r²SCAN+rVV10 run on ZrO2(001) thin-film capacitor (polar Pca21 phase, NiO2-terminated LaNiO3(001) electrodes, short-circuited), 8 cation planes thick, cubic perovskite LaNiO3 strained to fit the film, abrupt single-domain model, polarization counted from cubic fluorite, at the interface that the polarization points toward (remark: not checked against measurements; the electrode is strained by up to 5.7%; an electrode reconstructed) finished: N_contacts/A for O(film)–Ni(electrode) = 7.5 per nm², minimum distance between O in the film and Ni in the electrode = 1.86 Å, mean contact distance d(O_film–Ni_electrode) = 1.86 Å, N_contacts/A for Zr(film)–O(electrode) = 22.5 per nm², minimum distance between Zr in the film and O in the electrode = 2.29 Å, mean contact distance d(Zr_film–O_electrode) = 2.36 Å
r²SCAN+rVV10 run on short-circuited capacitor of tetragonal P4mm BaTiO3(001) with Ni-terminated NiAl(001) electrodes, 16 cation planes thick, ending in TiO2 below and BaO above, CsCl-type NiAl strained to fit the film, abrupt single-domain model, polarized toward the top interface, at the interface that the polarization points away from (remark: not checked against measurements) finished: N_contacts/A for O(film)–Ni(electrode) = 12.7 per nm², minimum distance between O in the film and Ni in the electrode = 1.89 Å, mean contact distance d(O_film–Ni_electrode) = 1.89 Å, N_contacts/A for Ti(film)–Ni(electrode) = 25.4 per nm², minimum distance between Ti in the film and Ni in the electrode = 2.82 Å, mean contact distance d(Ti_film–Ni_electrode) = 2.82 Å
r²SCAN+rVV10 run on short-circuited capacitor of tetragonal P4mm PbTiO3(001) with Ni-terminated NiAl(001) electrodes, 17 cation planes thick, ending in TiO2, CsCl-type NiAl strained to fit the film, abrupt single-domain model, at the interface that the polarization points away from (remark: not checked against measurements) finished: N_contacts/A for O(film)–Ni(electrode) = 13.3 per nm², minimum distance between O in the film and Ni in the electrode = 1.89 Å, mean contact distance d(O_film–Ni_electrode) = 1.89 Å, N_contacts/A for Ti(film)–Ni(electrode) = 26.6 per nm², minimum distance between Ti in the film and Ni in the electrode = 2.91 Å, mean contact distance d(Ti_film–Ni_electrode) = 2.91 Å
r²SCAN+rVV10 run on ferroelectric Pca2_1 Hf0.5Zr0.5O2(001) film sandwiched between Ni(110) electrodes under short-circuit conditions, 8 cation planes thick, ordered alloy, fcc Ni strained to fit the film, abrupt single-domain model, polarization counted from cubic fluorite, at the interface that the polarization points toward (remark: not checked against measurements; the film reconstructed here) finished: N_contacts/A for O(film)–Ni(electrode) = 7.6 per nm², minimum distance between O in the film and Ni in the electrode = 1.96 Å, mean contact distance d(O_film–Ni_electrode) = 1.99 Å, N_contacts/A for Zr(film)–Ni(electrode) = 13.3 per nm², minimum distance between Zr in the film and Ni in the electrode = 2.45 Å, mean contact distance d(Zr_film–Ni_electrode) = 2.94 Å